Calculated properties

rocksalt magnesium monoxide, nearest-neighbor Na(Mg)–Na(Mg) pair, charge -1, spin 1/2, about C2v symmetry, nucleus: Mg with 6 O at 2.09 to 2.11 Å, 3.43 Å from the atom with the most spin, mean of 2 alike / DD-PBE0 on HSE06 geometries (remark: HSE06, which gave the structure, may spread the hole too far) / quadrupole coupling eQVzz/h of ²⁵Mg: 0.73 MHz / net spin on the atom (in its Voronoi cell): -0.002 electrons
monoclinic hafnium(IV) oxide (space group P21/c, monoclinic), nearest-neighbor Nb(Hf)–Mg(Hf) pair, charge -2, spin 1/2, about C1 symmetry, nucleus: Mg with 6 O at 2.05 to 2.28 Å, part of the defect, 3.78 Å from the atom with the most spin / r²SCAN on HSE06 geometries / quadrupole coupling eQVzz/h of ²⁵Mg: -2.58 MHz / net spin on the atom (in its Voronoi cell): 0.002 electrons
4H-carborundum (space group P63mc, hexagonal), nearest-neighbor Mg(Si)–C(Si) pair, 4H polytype, charge +1, spin 3/2, on the hexagonal site of Si and the quasi-cubic site of Si, about Cs symmetry, nucleus: Mg with 4 C at 2.13 to 2.24 Å, part of the defect, 3.02 Å from the atom with the most spin / PBEsol on HSE06 geometries (remark: the sign means little, as η is near 1) / quadrupole coupling eQVzz/h of ²⁵Mg: 5.47 MHz